DFT results

crystal & case & functional & remark & lowest segregation energy, referenced to a substitutional site in bulk Cu (negative values favour segregation) [eV] \\
\hline
fcc Cu Σ13 (320)[001] symmetric tilt grain boundary containing Ta & area per solute atom of 0.69 nm² & RPBE & the same calculation in r2SCAN missed its lab check & -0.59 \\